Simulation summary

We ran HSE06 ΔSCF on r²SCAN geometries on an O atom (neighbours Zn at 1.92 Å (which has 4 O), Zn at 1.95 Å (4 O), In at 2.15 Å (6 O); 2.3 Å from the defect) at an O vacancy (charge +2; the missing O was bonded to 2 In, 1 Ga and 1 Zn; nearest metals In at 1.9 Å, Zn at 2.0 Å, Ga at 2.4 Å, In at 2.6 Å and Zn at 3.2 Å) in amorphous phase of In-Ga-Zn-O with 1:1:4 cation stoichiometry (remark: not checked against measurements; a learned potential made the glass; without the cell's charged background, about 0.2 eV higher per unit of positive charge) and found that its core-level O 1s binding-energy shift (relative to its element's mean in the defect-free film) is -0.04 eV.
We ran LAK ΔSCF on r²SCAN geometries on an O atom (neighbours Zn at 1.90 Å (which has 4 O), Zn at 1.96 Å (4 O), Zn at 1.97 Å (3 O), In at 2.19 Å (6 O); H at 2.14 Å; 2.02 Å from the defect) at an O vacancy holding one H (charge -1; as H on metal; the missing O was bonded to 1 Ga and 2 Zn; nearest metals Zn at 1.6 Å, Ga at 1.6 Å, Zn at 2.2 Å, Zn at 2.6 Å and In at 3.3 Å) in amorphous phase of In-Ga-Zn-O with 2:1:1 cation stoichiometry (remark: not checked against measurements; a learned potential made the glass; the structure isn't a minimum in HSE06; it may ionize in a larger cell; metals trap two of the electrons, and in HSE06 such forms are almost never as stable as charge +1; without the cell's charged background, about 0.2 eV higher per unit of positive charge) and found that its core-level O 1s binding-energy shift (relative to its element's mean in the defect-free film) is -0.57 eV.
We ran LAK ΔSCF on r²SCAN geometries on an O atom (neighbours In at 2.08 Å (which has 5 O), In at 2.11 Å (5 O), In at 2.27 Å (6 O), In at 2.27 Å (5 O)) in amorphous InZnO_x (In/Zn = 5/1) (no defects, quench #2) (remark: not checked against measurements; a learned potential made the glass) and found that its core-level O 1s binding-energy shift (relative to its element's mean in the defect-free film) is 0.49 eV.
We ran HSE06 ΔSCF on r²SCAN geometries on the H interstitial complexed with an As-on-Ge substitution in rutile GeO$_{2}$ in P4$_{2}$/mnm, tetragonal (charge 0, atom: O with 1 H at 0.98 Å, 2 Ge at 1.92 Å, 1 As at 2.31 Å and 1 O at 2.44 Å, 1.0 Å from the defect) (remark: such values missed their lab check) and found that its core-level O 1s binding-energy shift (relative to the perfect crystal) is 1.03 eV.
We ran PBEsol ΔSCF on r²SCAN+rVV10 geometries on an O atom (in OH; bonded to H, and to Si of the surface) of reacted acetic acid (split into C2H3O (on Ni and Si) and OH (on Si)) on NiSi(010) (clean surface, Pnma indexing, b = shortest axis) (θ = 0.89 nm⁻²) (remark: not checked against measurements; the thin slab distorts; the surface is metastable, as it has a lower form; other products may be lower) and found that its core-level O 1s binding-energy shift (relative to O bonded to H and C in gaseous AcOH, after adding the adsorbate-free surface's work function) is -4.03 eV.
We ran r²SCAN ΔSCF on an O atom (neighbours Ga at 1.85 Å (which has 4 O), Zn at 2.04 Å (5 O), In at 2.10 Å (6 O); 3.09 Å from the defect) at an O vacancy holding one H (charge -1; as H on metal; the missing O was bonded to 2 In, 1 Ga and 1 Zn; nearest metals Zn at 1.6 Å, In at 2.0 Å, In at 2.7 Å, Ga at 3.3 Å and Zn at 3.4 Å) in amorphous InGaZnO4 of low density (5.53 g/cm³) (remark: not checked against measurements; a learned potential made the glass; metals trap two of the electrons, and in HSE06 such forms are almost never as stable as charge +1; includes a lasting rearrangement of the glass; without the cell's charged background, about 0.2 eV higher per unit of positive charge) and found that its core-level O 1s binding-energy shift (relative to its element's mean in the defect-free film) is -1.05 eV.
When a Be-on-Ga substitution in β-Ga$_{2}$O$_{3}$ (charge -1, on the Ga site with 4 O at 1.84 to 1.87 Å, atom: O with 1 Be at 1.68 Å and 2 Ga at 1.92 Å, 1.7 Å from the defect) is calculated with PBEsol ΔSCF on r²SCAN geometries (remark: such values missed their lab check), the core-level O 1s binding-energy shift (relative to the same site in the perfect crystal) is -0.91 eV and the core-level O 1s binding-energy shift (relative to the mean over O's sites in the perfect crystal) is -1.13 eV.
We ran HSE06 ΔSCF on an O atom (bonded to 1 Ga at 1.92 Å, 1 Zn at 2.10 Å and 2 In at 2.15 to 2.29 Å; 6.9 Å into the amorphous InGaZnO4 from the interface) in a stack of a-Al$_{2}$O$_{3}$/a-InGaZnO$_{4}$ stack (remark: atoms' shifts narrowly missed their lab check; one small model of the interface) and found that its core-level O 1s binding-energy shift (relative to the mean line inside the amorphous InGaZnO4) is -0.06 eV.
When an O atom (of a hydroxyl; neighbours Zn at 1.94 Å (which has 4 O), In at 2.13 Å (4 O); H at 1.023 Å; 1.02 Å from the defect) at interstitial H (charge -1; as a hydroxyl; nearest metals Zn at 2.5 Å, Ga at 2.6 Å, Zn at 2.6 Å, Zn at 2.6 Å and In at 2.7 Å) in amorphous phase of In-Ga-Zn-O with 3:1:2 cation stoichiometry is calculated with HSE06 ΔSCF on r²SCAN geometries (remark: a learned potential made the glass; it may ionize in a larger cell; metals trap two of the electrons, and in HSE06 such forms are almost never as stable as charge +1; includes a lasting rearrangement of the glass; without the cell's charged background, about 0.2 eV higher per unit of positive charge), the core-level O 1s binding-energy shift (relative to its element's mean in the defect-free film) is 0.37 eV.
We ran r²SCAN ΔSCF on HSE06 geometries on an O atom (bonded to 1 H at 0.99 Å, 1 Ga at 2.08 Å, 1 In at 2.27 Å and 1 Hf at 2.33 Å; bonded to the added H; 2.0 Å into the amorphous In3GaZn2O8 from the interface) at N on O's site with added H (charge +3; spin moment 1 μB; 1.8 Å into the amorphous In3GaZn2O8 from the interface) in a stack of a-HfO$_{2}$/a-In$_{3}$GaZn$_{2}$O$_{8}$ stack (remark: atoms' shifts narrowly missed their lab check; one small model of the interface; the mean of any spin-split line; includes a wider rearrangement of the stack; atoms move off their sites; a lower structure may be missing) and found that its core-level O 1s binding-energy shift (relative to the mean line inside the amorphous In3GaZn2O8 without the defect) is 2.05 eV.
When an O atom (neighbours In at 2.12 Å (which has 5 O), In at 2.16 Å (6 O), In at 2.18 Å (5 O), In at 2.24 Å (5 O)) in amorphous InZnO_x (In/Zn = 2/1) (no defects, quench #2) is calculated with r²SCAN ΔSCF (remark: not checked against measurements; a learned potential made the glass), the core-level O 1s binding-energy shift (relative to its element's mean in the defect-free film) is 0.23 eV.
When an O atom (neighbours In at 2.06 Å (which has 5 O), In at 2.26 Å (6 O), In at 2.33 Å (6 O), In at 2.37 Å (6 O)) in In$_{2}$O$_{3}$ with an amorphous structure (no defects, quench #3) is calculated with LAK ΔSCF on r²SCAN geometries (remark: not checked against measurements; a learned potential made the glass), the core-level O 1s binding-energy shift (relative to its element's mean in the defect-free film) is 0.01 eV.
We ran PBEsol ΔSCF on HSE06 geometries on an O atom (bonded to 1 Ga at 1.85 Å, 1 Zn at 1.85 Å and 1 In at 2.08 Å; 6.3 Å into the amorphous InGa3Zn2O8 from the interface) in a stack of amorphous HfO2 on amorphous InGa3Zn2O8 (remark: atoms' shifts narrowly missed their lab check; one small model of the interface) and found that its core-level O 1s binding-energy shift (relative to the mean line inside the amorphous InGa3Zn2O8) is 0.05 eV, its initial-state part of the O 1s shift (relative to the mean line inside the amorphous InGa3Zn2O8) is 0.03 eV and its final-state (screening) part of the O 1s shift (relative to the mean line inside the amorphous InGa3Zn2O8) is 0.02 eV.
We ran r²SCAN ΔSCF on a Sn-on-Zn substitution complexed with an In-on-Zn substitution in B4 ZnO (charge +1, atom: O with 2 Zn at 1.97 to 1.99 Å, 1 In at 2.12 Å and 1 Sn at 2.20 Å, 2.1 Å from the defect) (remark: such values missed their lab check) and found that its core-level O 1s binding-energy shift (relative to the perfect crystal) is 0.11 eV, its initial-state part of the O 1s shift (relative to the perfect crystal) is 0.67 eV and its final-state (screening) part of the O 1s shift (relative to the perfect crystal) is -0.56 eV.
When an O atom (bonded to 2 Si at 1.61 to 1.62 Å with an angle of 156°; 3.7 Å from the defect's centre; 2.1 Å into the amorphous SiO2 from the interface) at a Si dangling bond (backed by three Si) (charge 0; spin moment 1 μB; 0.9 Å into the Si from the interface) in a stack of SiO2 on Si(001) under 1.5% biaxial tension is calculated with HSE06 ΔSCF (remark: atoms' shifts narrowly missed their lab check; one small model of the interface; the mean of any spin-split line), the core-level O 1s binding-energy shift (relative to the mean line inside the amorphous SiO2 without the defect) is -0.08 eV.
When an O atom (in C2H7HfO3; bonded to C and Hf; accepting an H bond from O; one of 2 alike) of the adsorbed product of the step O-Hf(OMe)3* + H2O → O-Hf(OH)(OMe)2* + MeOH (earlier: Hf(OMe)4 monomer binds at O-H and loses OMe as MeOH) on α-cristobalite SiO$_{2}$ (101) with silanol number α$_{OH}$ = 4.9 nm⁻² (single silanols) (θ = 0.61 nm⁻²) is calculated with PBEsol ΔSCF on r²SCAN+rVV10 geometries (remark: not checked against measurements; the product may have lower forms), the core-level O 1s binding-energy shift (relative to O bonded to C and Hf in gaseous Hf(OMe)4) is 0.30 eV.
When Zn on Hf's site in HfZrO4 in Pc (polar orthorhombic phase, Hf and Zr in alternate (001) planes, charge -2, atom: O with 1 Zn at 2.10 Å, 2 Zr at 2.13 to 2.22 Å and 1 Hf at 2.21 Å, 2.1 Å from the defect) is calculated with r²SCAN ΔSCF (remark: such values missed their lab check), the core-level O 1s binding-energy shift (relative to the same site in the perfect crystal) is -0.67 eV, the core-level O 1s binding-energy shift (relative to the mean over O's sites in the perfect crystal) is -0.46 eV, the initial-state part of the O 1s shift (relative to the same site in the perfect crystal) is -0.54 eV and the final-state (screening) part of the O 1s shift (relative to the same site in the perfect crystal) is -0.13 eV.
When an O atom (bonded to 4 Ti at 2.00 to 2.31 Å; 0.3 Å from the defect's centre; 0.3 Å into the electrode from the electrode's outer plane) at an N vacancy (in the electrode's outer plane) in a stack of metal-insulator-metal stack of monoclinic (010) HfO$_{2}$ with (001) TiN electrodes and an additional oxygen dose of 7.5 × 10¹⁴ atoms/cm² is calculated with LAK ΔSCF on r²SCAN geometries (remark: atoms' shifts narrowly missed their lab check; one small model of the interface; includes a wider rearrangement of the stack; atoms move off their sites; the shift's zero is unsure by a few tenths of an eV; includes this model's interface dipole), the core-level O 1s binding-energy shift (relative to the mean line 3 to 5.5 Å from the metal in the monoclinic HfO2(010) without the defect) is -0.41 eV.
We ran r²SCAN ΔSCF on the H interstitial complexed with a La vacancy in rhombohedral LaAlO$_{3}$ (charge -2, atom: O with 2 Al at 1.87 Å and 3 La at 2.54 to 2.66 Å, 2.7 Å from the defect) (remark: such values missed their lab check) and found that its core-level O 1s binding-energy shift (relative to the perfect crystal) is -0.46 eV, its initial-state part of the O 1s shift (relative to the perfect crystal) is -0.55 eV and its final-state (screening) part of the O 1s shift (relative to the perfect crystal) is 0.09 eV.
We ran RPBE ΔSCF on r²SCAN+rVV10 geometries on an O atom (in O2S; bonded to S, and to Cu of the surface; one of 2 alike) of reacted SO2Cl2 (split into O2S (on Cu) and 2 × Cl (on Cu)) on Cu(111) (clean surface) (θ = 1.14 nm⁻²) (remark: not checked against measurements; other products may be lower) and found that its core-level O 1s binding-energy shift (relative to O bonded to S in gaseous SO2Cl2, after adding the adsorbate-free surface's work function) is -3.99 eV.
When an O atom (neighbours Ga at 1.86 Å (which has 4 O), Ga at 1.92 Å (5 O), In at 2.09 Å (5 O)) in amorphous phase of In-Ga-Zn-O with 1:4:1 cation stoichiometry (no defects, quench #2) is calculated with r²SCAN ΔSCF (remark: not checked against measurements; a learned potential made the glass), the core-level O 1s binding-energy shift (relative to its element's mean in the defect-free film) is 0.29 eV.
We ran r²SCAN ΔSCF on r²SCAN+rVV10 geometries on an O atom (bonded to C, and to Zr of the surface) of intact adsorbed acetic acid on hydroxylated monoclinic ZrO2(-111), with 4.5 bridging OH per nm² (coverage 0.75 per nm²) (remark: not checked against measurements; at best metastable, as a reacted form is lower; a bond of the surface opens) and found that its core-level O 1s binding-energy shift (relative to O bonded to C in gaseous AcOH) is -1.35 eV, its initial-state part of the O 1s shift (relative to O bonded to C in gaseous AcOH) is 0.36 eV and its final-state (screening) part of the O 1s shift (relative to O bonded to C in gaseous AcOH) is -1.71 eV.
When an O atom (neighbours Ga at 1.91 Å (which has 4 O), Ga at 1.98 Å (5 O), In at 2.27 Å (6 O), In at 2.40 Å (3 O); 2.51 Å from the defect) at an O vacancy holding one H (charge -1; as H on metal; the missing O was bonded to 2 In and 1 Ga; nearest metals In at 1.4 Å, In at 1.9 Å, Ga at 2.2 Å, In at 3.4 Å and In at 3.4 Å) in amorphous In-Ga oxide (In:Ga = 2:1) is calculated with HSE06 ΔSCF on r²SCAN geometries (remark: not checked against measurements; a learned potential made the glass; metals trap two of the electrons, and in HSE06 such forms are almost never as stable as charge +1; without the cell's charged background, about 0.2 eV higher per unit of positive charge), the core-level O 1s binding-energy shift (relative to its element's mean in the defect-free film) is 0.29 eV.
We ran HSE06 ΔSCF on r²SCAN geometries on an O atom (neighbours Zn at 1.86 Å (which has 3 O), Zn at 1.90 Å (4 O), Zn at 1.94 Å (4 O); 2.72 Å from the defect) at an O vacancy holding one H (charge -1; as H on metal; the missing O was bonded to 1 In, 1 Ga and 1 Zn; nearest metals Ga at 2.1 Å, Zn at 2.3 Å, Zn at 3.1 Å, In at 3.4 Å and Zn at 3.5 Å) in amorphous phase of In-Ga-Zn-O with 1:3:6 cation stoichiometry (remark: not checked against measurements; a learned potential made the glass; it may ionize in a larger cell; metals trap two of the electrons, and in HSE06 such forms are almost never as stable as charge +1; without the cell's charged background, about 0.2 eV higher per unit of positive charge) and found that its core-level O 1s binding-energy shift (relative to its element's mean in the defect-free film) is -0.20 eV.